Computed values

Q: What does rSCAN give for tetragonal Ag1 Al1 Ga1 Li1 S4 (I-4)?
A: The mean electron effective mass is 0.29 electron masses.

Task: estimate the MS2 result for TaPtAl (F-43m).
Answer: mean electron effective mass 0.14 electron masses

Task: estimate the HSE06+D3 result for a nanosheet of trigonal H2 O6 P2 Zr1 (P-3) (1 ML).
Answer: mean electron effective mass 0.86 electron masses

Q: What does PBEsol give for triclinic Cs1 In1 K1 O4 Sc1 (P-1)?
A: The mean electron effective mass is 0.34 electron masses.

Task: estimate the r2SCAN+D3(BJ) result for rhombohedral bismuth telluride (R3m).
Answer: mean electron effective mass 0.12 electron masses
As measured, Bi2Te3 (tetradymite, R-3m) has an electron mass of 0.58 m_e (density-of-states).

Task: estimate the MS0 result for monoclinic S1 Se3 Sn1 Zr1 (Pm).
Answer: mean electron effective mass 0.80 electron masses

Task: estimate the r2SCAN result for tetragonal B3 N2 P1 (I-4m2).
Answer: mean electron effective mass 0.43 electron masses

Task: estimate the r2SCAN result for InAl2B2As5 (Cm).
Answer: mean electron effective mass 0.33 electron masses

Task: estimate the r2SCAN+D3(BJ) result for a nanosheet of monoclinic Hf3 S8 Sn1 (P2/m) (thickness of 2 layers).
Answer: mean electron effective mass 0.33 electron masses

Q: What does PBEsol give for monoclinic ordered In$_{0.6}$Al$_{0.2}$Ga$_{0.2}$P$_{0.4}$As$_{0.6}$ (Pm) (remark: doubtful: the gap is so narrow that the bands may be inverted)?
A: The mean electron effective mass is 0.03 electron masses.

Q: What does HSE06 give for tetragonal Na5 O4 P1 Te1 (P4/nmm)?
A: The mean electron effective mass is 0.37 electron masses.

Q: What does PBEsol give for monoclinic Ba2 K1 O1 Sb1 (C2/m) (remark: doubtful: the gap is so narrow that the bands may be inverted)?
A: The mean electron effective mass is 0.08 electron masses.